{"compound": "ScAu8", "space_group": "I4/mmm", "system": "(110) surface", "method": "r²SCAN", "surface energy per unit area [J m-2]": 0.88}
{"compound": "MnSc2Se2S2", "space_group": "Imma", "system": "(110) surface plane", "method": "r²SCAN", "surface energy per unit area [J m-2]": 0.58}
{"compound": "Zr4C3N", "space_group": "R-3m", "system": "(01-18) surface", "method": "r²SCAN", "surface energy per unit area [J m-2]": 1.66}
{"compound": "AgMgGaSe3", "space_group": "Cm", "system": "(31-1) surface plane", "method": "r²SCAN+rVV10", "surface energy per unit area [J m-2]": 0.54}
{"compound": "Ba2MnF6", "space_group": "P-3m1", "system": "(01-11) surface plane", "method": "r²SCAN+U", "surface energy per unit area [J m-2]": 0.51}
{"compound": "RbNi2In9", "space_group": "P6/mmm", "system": "(30-31) surface plane, without spin polarization", "method": "r²SCAN", "surface energy per unit area [J m-2]": 0.59}
{"compound": "Rb2PbS2", "space_group": "P21/c", "system": "(010) surface plane", "method": "r²SCAN", "surface energy per unit area [J m-2]": 0.22}
{"compound": "Cs2RbYBr6", "space_group": "Fm-3m", "system": "(111) surface plane", "method": "r²SCAN+rVV10", "remark": "perhaps lowered by a distortion", "surface energy per unit area [J m-2]": 0.18}
{"compound": "Fe2Co2Al", "space_group": "R-3m", "system": "(01-18) surface plane", "method": "r²SCAN", "surface energy per unit area [J m-2]": 2.60}
{"compound": "K2HgGeSe4", "space_group": "I-42m", "system": "(312) surface plane", "method": "r²SCAN", "surface energy per unit area [J m-2]": 0.33}
{"compound": "Sr3ZnNb2O9", "space_group": "P-3m1", "system": "(10-10) surface", "method": "r²SCAN", "remark": "may be polar", "surface energy per unit area [J m-2]": 1.67}
{"compound": "Mn3AuN", "space_group": "Pm-3m", "system": "(211) surface plane", "method": "r²SCAN", "surface energy per unit area [J m-2]": 1.85}